scalar-relativistic Hartree-Fock predicts that a pair of neutral H and Sc atoms in vacuum (lowest state found, referenced to the free atoms) (remark: not checked against measurements) has a pair potential V(r) at r = 0.6 Å of 40.75 eV, a pair potential V(r) at r = 0.7 Å of 24.78 eV, a pair potential V(r) at r = 0.8 Å of 15.71 eV, a pair potential V(r) at r = 0.9 Å of 10.16 eV, a pair potential V(r) at r = 1 Å of 6.503 eV and a pair potential V(r) at r = 1.1 Å of 3.956 eV.

r2SCAN+rVV10 predicts that a polar o-phase (Pca21) Hf$_{0.5}$Zr$_{0.5}$O$_2$ (100) film with 6 layers of metal ions and vacuum on both sides (polarized along c, alternating planes of hafnium and zirconium, 2 oxygen per 26 Å² of each face exchanged one-to-one for NH) (remark: not checked against measurements) has a cation interlayer distance d_1,2, counted from the positive polar face of 2.543 Å, a cation interlayer distance d_2,3, counted from the positive polar face of 2.634 Å, a cation interlayer distance d_3,4, counted from the positive polar face of 2.634 Å, a cation interlayer distance d_4,5, counted from the positive polar face of 2.633 Å and a cation interlayer distance d_5,6, counted from the positive polar face of 2.546 Å.

PBE0-D3(BJ)//ωB97X-D3(BJ) predicts that the gas-phase dissociative ionization e⁻ + ZrMeCl → ZrMe⁺ + Cl + 2 e⁻ (remark: not checked against measurements; a ground state's spin is unsure) has a 0 K thermochemical limit for the reaction of 11.38 eV.

ωB97M-V//ωB97X-D3(BJ) predicts that the gas-phase dissociative ionization e⁻ + As(O)H → AsO⁺ + H + 2 e⁻ (remark: not checked against measurements) has a 0 K thermochemical limit for the reaction of 10.81 eV.

TASK on r2SCAN geometries gives Zr-substituted In$_2$O$_3$ (Ia-3, 3.12% of In atoms replaced, dopant density 9.5×10²⁰ cm⁻³) (neutral impurity under periodic boundary conditions, site surrounded by 6 O, site-symmetry group 2, cell held at the undoped r2SCAN lattice, without spin-orbit coupling) (remark: not checked against measurements; another form is close in energy, and other methods may prefer it) a Fermi level relative to the conduction band minimum of 1.076 eV.

rev-vdW-DF2 predicts that the band of the Hf-Cl stretch of Cl bonded to Hf (2 modes per cell) at the reacting site after the step HfCl4 → HfCl3* + Cl* on clean germanium (100) surface with p(2×2) dimer buckling (in-plane cell area of 1.3 nm²) (remark: not checked against measurements; the product may have lower forms) has an IR band intensity per simulation cell (electric field along the surface normal) of 25 km/mol.

DFT-PBEsol gives the band of the C-C stretch of CH bonded to two C and Hf (the higher in wavenumber of 2 such; 2 modes per cell) at the reacting site after the step N-H* + HfCp(NMe2)3 → N-Hf(C5H5)(NMe2)2* + HNMe2 on β-Si$_3$N$_4$(0001) surface terminated with 6.0 NH$_2$ and 6.0 NH per nm² (in-plane cell area of 1.5 nm²) (remark: the product may have lower forms) an average interatomic distance in the bonds that stretch of 1.417 Å.

DFT (LDA) predicts that Mn-substituted polar orthorhombic Hf$_{0.5}$Zr$_{0.5}$O$_2$ with Mn on 6.25% of cation sites and 3.12% of the O sites vacant to compensate it (σ = 0, Hf$_{15}$Zr$_{15}$Mn$_2$O$_{62}$ SQS (one configuration), monodomain, direction 1 = longest axis, direction 3 = +P defined from the fluorite structure) (remark: not checked against measurements) has a piezoelectric stress coefficient e$_{33}$ of -1.35 C m⁻², a piezoelectric stress coefficient e$_{31}$ of -0.93 C m⁻², a piezoelectric stress coefficient e$_{32}$ of -1.45 C m⁻², a piezoelectric stress coefficient e$_{15}$ of -0.10 C m⁻² and a piezoelectric stress coefficient e$_{24}$ of 0.67 C m⁻².

DFT (r2SCAN) gives grain boundary diffusion of Ni along the Σ3(111)[1$\bar{1}$0] symmetric tilt boundary of fcc Al (remark: this method missed its lab check) an energy of substitutional Ni relative to the lowest-energy Ni configuration there of 0.00 eV, an excess energy of the Ni_Al–V_Al defect complex over the most favorable Ni state there of 0.67 eV and a relative energy of the Ni interstitial or interstitialcy, referenced to the most stable Ni state there of 1.10 eV.

unimolecular rate theory on PBE0-D3(BJ) predicts that gaseous Zn(iPr-amd)(C2H5) (10 Pa in 100 Pa of N2, iPr-amd: N,N'-diisopropylacetamidinate) (remark: the same calculation in ωB97M-V missed its lab check on main-group rates; faster routes may be missing) has a log₁₀ of the overall single-step unimolecular decomposition rate (s⁻¹) at 100 °C of -14.1, a log₁₀ of the overall single-step unimolecular decomposition rate (s⁻¹) at 200 °C of -8.4, a log₁₀ of the overall single-step unimolecular decomposition rate (s⁻¹) at 300 °C of -4.5, a log₁₀ of the overall single-step unimolecular decomposition rate (s⁻¹) at 400 °C of -1.2 and a temperature giving a total first-order rate constant of 0.01 s⁻¹ for one-step unimolecular decomposition of 375 °C.

DFT (r2SCAN) predicts that the (N$_{i}$ + N$_{i}$) complex in wurtzite gallium(III) nitride (charge state +2) has an average Bader charge of 2 N atoms 2.9 Å from the defect center of -1.60 e, an average Bader charge of 2 N atoms 3.1 Å from the defect center of -1.59 e, an average Bader charge of 2 Ga atoms 3.2 Å from the defect center of 1.62 e, a net atomic charge from Bader analysis for one Ga atom 3.5 Å from the center of the defect of 1.62 e and a net atomic charge from Bader analysis for one N atom 3.9 Å from the center of the defect of -1.60 e.

r2SCAN ΔSCF gives the point defect H$_{i}$ in hexagonal germanium oxide (charge +1, atom: O with 1 H at 1.00 Å and 2 Ge at 1.88 to 1.90 Å, 1.0 Å from the defect) (remark: such values missed their lab check) an O 1s XPS chemical shift relative to the defect-free host of 3.11 eV, an initial-state O 1s binding-energy shift with respect to the pristine crystal of 2.78 eV and a final-state contribution to the O 1s core-level shift relative to the perfect crystal of 0.33 eV.

DFT (r2SCAN) predicts that the point defect Si$_{Sr}$ in cubic strontium titanium oxide (remark: the perfect host is probably unstable at 0 K) has a Bader charge of the Si atom in charge state +2 of 3.26 e and a Bader charge of the Si atom in charge state 0 of 1.76 e.

PBEsol + Landauer transport gives the Ru-doped Σ5 (310)[001] symmetric tilt grain boundary in bcc Mo (occupying Mo lattice sites, 1.27 solutes per nm²) (remark: the same calculation in r2SCAN missed its lab check on pure metals' clean boundaries; may not be converged) a solute-induced increase in specific grain boundary resistance of 0.033 fΩ m², an area-specific resistance of 0.671 fΩ m², a R̄ of 45.9 % and a Landauer G/A of 0.6843 ×10¹⁵ S/m².

r2SCAN+rVV10//rev-vdW-DF2 predicts that the reaction Ru(Me-amd)* → Ru(CH3NC(CH3)NCH2)* + H* on Ru(0001) (Me-amd: N,N'-dimethylacetamidinate) (remark: this method puts whole depositions too far uphill) has a reaction energy E$_{rxn}$, non-interacting separate adsorbates of -0.47 eV.

optB88-vdW//rev-vdW-DF2 gives the surface reaction Ta(NH$_3$)F$_2$* → TaF$_2$* + NH$_3$* on the N termination of ε-phase TaN(10$\bar{1}$1) (remark: the same calculation in rev-vdW-DF2 missed its lab check; the barrier may be too low, as DFT didn't follow the whole path) an intrinsic activation energy of the surface step, from the adsorbed reactant of 0.41 eV.

r2SCAN with semicore states predicts that an O atom (bonded to 2 Ga and 1 Zn at 1.84 to 1.93 Å) in low-density amorphous InGaZnO$_4$ (5.24 g/cm³) (melt-quench model no. 5, without defects) (remark: such values missed their lab check; a learned potential made the glass) has a nuclear quadrupole coupling constant C_Q of ¹⁷O of 5.52 MHz.

r2SCAN ΔSCF on r2SCAN+rVV10 geometries predicts that a Cl atom (in Cl4Ta; bonded to Ta, and to Ti of the surface; Cl-Ta 2.53 Å, Cl-surface Ti 2.90 Å) of reacted TaCl5 (split into Cl4Ta (on Si and Ti) and Cl (on Ti)) on bare C54-phase TiSi$_2$(001) (θ = 0.64 nm⁻²) (remark: not checked against measurements; the thin slab distorts; the surface is metastable, as it has a lower form; other products may be lower) has a Cl 2p3/2 BE shift (adsorbate-free surface's work function added, ref. average of the inequivalent Ta-bonded Cl atoms in TaCl$_5$ gas) of -3.38 eV, an initial-state part of the Cl 2p3/2 shift (relative to Cl bonded to Ta in gaseous TaCl5, the mean over its unlike such atoms, after adding the adsorbate-free surface's work function) of -1.17 eV and a final-state (screening) part of the Cl 2p3/2 shift (relative to Cl bonded to Ta in gaseous TaCl5, the mean over its unlike such atoms, after adding the adsorbate-free surface's work function) of -2.21 eV.

rev-vdW-DF2 predicts that CH$_3$CCHCCH$_3$(ads) → CH$_3$CCHCCH$_2$(ads) + H(ads) on Al$_3$Sc(111) with mixed Al/Sc termination has a transition-state C–H bond length for the bond being broken of 1.73 Å, a transition-state imaginary-mode wavenumber with immobile slab atoms, sign dropped of 1057 1/cm, a Q$_{ads}$^TS (Bader, net) of -2.66 e and a change in forward activation energy on including zero-point energy of -0.16 eV.

r2SCAN on r2SCAN+rVV10 geometries predicts that one HCl molecule in carbon-doped oxide (SiCOH) with two CH3 for every three Si (amorphous Si$_{27}$C$_{18}$O$_{45}$H$_{54}$ model) (diffusion bottleneck in a single cell, its center 1.39 Å from the closest atom of the guest-free glass, closest contact d(H–O) = 1.99 Å) (remark: not checked against measurements; the glass is a bond-switching model) has a permeation energy barrier ΔE$_{perm}$ (top of the easiest pathway through the glass, with the free gas as zero) of 0.70 eV and a diffusion barrier (highest point on the lowest-barrier path through the glass, relative to the lowest-energy site) of 0.88 eV.

transition-state theory on optB88-vdW//r2SCAN+rVV10 predicts that the reaction Ru(EtCp)(dmpd) → Ru(dmpd)* + EtCp* (Ru(EtCp)(dmpd) = (2,4-dimethylpentadienyl)(ethylcyclopentadienyl)ruthenium) at a full inhibitor layer of acetylacetone (enol) (bound by Hacac → C5H7O2* + ½ H2; 3.4 per nm²) on clean (100) surface of TiN (at a gas pressure of 10 Pa, in a 1.78 nm² simulation cell) (remark: not checked against measurements; a surface atom is drawn up, over an unknown barrier; from a constrained structure, not a true saddle; its electronic state is in doubt; with estimated vibrations) has an Arrhenius E$_a$ of the reaction from the adsorbed state at 250 °C of 5.45 eV, a log10 of the first-order rate constant for reaction of the adsorbed species, in s⁻¹, at 250 °C of -38.7 and a log10 of the reaction probability at 250 °C of -51.4.

HISS gives O-vacancy defect near the interface of an amorphous Al$_2$O$_3$ film on amorphous In$_3$GaZn$_2$O$_8$ (0.4 Å from interface 1 on the amorphous In$_3$GaZn$_2$O$_8$ side) (remark: one site in one model; one charge is only metastable; a lower structure may be missing; the same calculation in HSE06 missed its lab check) an E(+2/+1) − E$_V$, with E$_V$ of amorphous In$_3$GaZn$_2$O$_8$ of 4.64 eV.

DFT-PBEsol predicts that rutile TiO2 ((101) film strained 50% of the way to the lattice of WO2, space group P1, the ideal rutile cell's axes) (remark: the same calculation in PBEsol on the r2SCAN+rVV10 structure missed its lab check) has an ε$_∞$,aa of 6.64, an ε$_∞$ (E ∥ b) of 6.81 and an ε^∞_cc of 8.55.

harmonic transition-state theory on RPBE//rev-vdW-DF2 predicts that the reaction Ti(CH3)CpCl2* + H* → TiCpCl2* + CH4* on Al-terminated γ-TiAl(110) (remark: the barrier may be far too high, as the path may not begin at the reactant's lowest pose) has a log10 k$_{fwd}$ (s⁻¹ per site, unit coverages) at 200 °C of -0.6, a log10 k$_{fwd}$ (s⁻¹ per site, unit coverages) at 300 °C of 1.9 and a log10 k$_{fwd}$ (s⁻¹ per site, unit coverages) at 400 °C of 3.6.

r2SCAN+rVV10 predicts that Ga-substituted polar orthorhombic ZrO$_2$ with Ga on 6.25% of cation sites and 1.56% of the O sites vacant to compensate it ((001) epitaxial film, -2% biaxial strain, alloy modeled by one Zr$_{30}$Ga$_2$O$_{63}$ SQS) (remark: not checked against measurements) has an a lattice parameter of 5.156 Å, a lattice parameter b of 4.950 Å and a c-axis lattice constant of 5.143 Å.

DD-RSH-CAM gives the point defect La$_{Si}$ in beta-silicon carbide (remark: a further charge may be stable; this method missed its lab check) a maximum stable charge state of 1 e and a minimum stable charge q$_{min}$ of -1 e.

optB88-vdW//rev-vdW-DF2 gives SiI$_2$OH* on Si-terminated t-WSi$_2$(112) (remark: the same calculation in rev-vdW-DF2 missed its lab check; some starts fell apart, so it may be short-lived) a ΔE$_f$ [H$_2$O(g)/SiH$_4$(g)/HI(g)/H$_2$(g) reference] of -3.69 eV.

optB88-vdW//rev-vdW-DF2 predicts that the reaction Mo(CH3C(CH2)(CH3)N)((CH3)3CN)* → Mo((CH3)3CN)* + CH3C(CH2)(CH3)N* on Si-terminated hexagonal MoSi2(10-11) (remark: this method puts whole depositions too far uphill) has a reaction energy E$_{rxn}$, non-interacting separate adsorbates of 0.15 eV.

RPBE on r2SCAN+rVV10 geometries predicts that a shorted FeCAP made of (001)-oriented Pca21 Hf$_{0.5}$Zr$_{0.5}$O$_2$ and Mo(110) electrodes (8 cation planes thick, ordered alloy, bcc Mo strained to fit the film, abrupt single-domain model, polarization counted from cubic fluorite, with 1 O removed for each outermost cation at its top interface, polarized toward the top interface) (remark: not checked against measurements) has a change in conduction band offset at the top electrode relative to the stoichiometric interface of -0.88 eV.

B2GP-PLYP-D3(BJ)//ωB97X-D3(BJ) predicts that the reaction RuF2(CO)(g) → RuF2(g) + CO(g) (remark: not checked against measurements) has a bond dissociation energy (BDE) at 0 K of 1.05 eV.

r2SCAN+rVV10 predicts that a shorted capacitor of polar (Pca21) Hf0.5Zr0.5O2 (111) between N-ended MoN(0001) electrodes (6 cation planes thick, ordered alloy, NiAs-type MoN strained to fit the film, abrupt single-domain model, polarization counted from cubic fluorite) (remark: not checked against measurements) has an average out-of-plane polar cation–anion displacement in the bulk of 0.17 Å.

r2SCAN-D4/SMD//B3LYP-D4 predicts that the aqueous cleavage of the Si-N bond of Si(NHSiH3)2F-NHSiH3 (a cluster model of silicon nitride) by HCl (3 further explicit waters, etchant at 1 mol/L, its parts already together, associative path) (remark: this method missed its lab check; ωB97M-V's Si-N barriers are far below those from measured etch rates) has an overall free-energy barrier ΔG‡ (25 °C, largest climb from the reactants or any earlier minimum, even an off-pathway one) of 89.1 kJ mol⁻¹ and a common logarithm of the transition-state theory (TST) rate per bond per second with 1 molar pre-associated etchant at 25 °C of -2.8.